DFT results

r²SCAN run on melt-quenched amorphous InGaZnO4 (quench rate 270 K/ps), O atom (of a hydroxyl; neighbours Ga at 1.92 Å (which has 4 O), Ga at 2.12 Å (5 O), Zn at 2.28 Å (5 O); H at 1.014 Å; 1.01 Å from the defect) at interstitial H (charge -1; as a hydroxyl; nearest metals Ga at 2.5 Å, Ga at 2.6 Å, Zn at 2.6 Å, In at 2.7 Å and Ga at 2.8 Å) (remark: not checked against measurements; a learned potential made the glass; it may ionize in a larger cell; metals trap two of the electrons, and in HSE06 such forms are almost never as stable as charge +1; includes a lasting rearrangement of the glass; without the cell's charged background, about 0.2 eV higher per unit of positive charge; with the core hole its sign may differ) finished: O 1s binding energy shift without final-state effects, relative to the O average in the defect-free film = 1.55 eV, initial-state oxygen 1s core-electron binding energy minus that of the same atom without the defect = 1.33 eV